Calculated properties

r2SCAN, with independent particles run on Zr2CO (R-3m) finished: film's extinction coefficient k at 365 nm = 1.14, film's refractive index n at 365 nm = 1.72
r2SCAN, with independent particles run on Zr6C3O2 (C2/m) finished: film's extinction coefficient k at 365 nm = 1.83, film's refractive index n at 365 nm = 2.03
r2SCAN, with independent particles run on La3Cu2In3 (Cmcm, no. 63) finished: film's extinction coefficient k at 365 nm = 2.14, film's refractive index n at 365 nm = 2.18
r2SCAN, with independent particles run on AgCuHgSnTe4 (I-4, no. 82) finished: film's extinction coefficient k at 365 nm = 1.72, film's refractive index n at 365 nm = 2.94
r2SCAN, with independent particles run on SrZnSi (P63/mmc) finished: film's extinction coefficient k at 365 nm = 2.10, film's refractive index n at 365 nm = 2.92
r2SCAN, with independent particles run on NiRhB (Pnma, no. 62) finished: film's extinction coefficient k at 365 nm = 2.38, film's refractive index n at 365 nm = 2.72
r2SCAN, with independent particles run on AgSn2Te3 (Immm, no. 71) finished: film's extinction coefficient k at 365 nm = 3.55, film's refractive index n at 365 nm = 1.69
r2SCAN, with independent particles run on HoFe2Si2 (I4/mmm, no. 139) finished: film's extinction coefficient k at 365 nm = 2.12, film's refractive index n at 365 nm = 2.70
r2SCAN, with independent particles run on AlTa7N8 (Fm-3m, no. 225) finished: film's extinction coefficient k at 365 nm = 2.46, film's refractive index n at 365 nm = 0.96
r2SCAN+U with the gap of HSE06, with independent particles run on CuCr2O4 (I41/amd, no. 141) finished: film's extinction coefficient k at 365 nm = 0.73, film's refractive index n at 365 nm = 1.91
r2SCAN+U with the gap of HSE06, with independent particles run on Li3Cu2W4O16 (P1, no. 1) finished: film's extinction coefficient k at 365 nm = 0.36, film's refractive index n at 365 nm = 2.24
r2SCAN, with independent particles run on Sc3Cu4Ge4 (Immm, no. 71) finished: film's extinction coefficient k at 365 nm = 2.78, film's refractive index n at 365 nm = 2.61
r2SCAN, with independent particles run on Pd4Au3 (R-3m) finished: film's extinction coefficient k at 365 nm = 2.55, film's refractive index n at 365 nm = 1.49
r2SCAN, with independent particles run on Tc3P (I-42m, no. 121) finished: film's extinction coefficient k at 365 nm = 3.43, film's refractive index n at 365 nm = 2.93
r2SCAN, with independent particles run on Ba4TiNb9O18 (P4/mmm, no. 123) finished: film's extinction coefficient k at 365 nm = 1.30, film's refractive index n at 365 nm = 2.06
r2SCAN, with independent particles run on Cu3SiS4 (I-42m, no. 121) finished: film's extinction coefficient k at 365 nm = 0.29, film's refractive index n at 365 nm = 3.01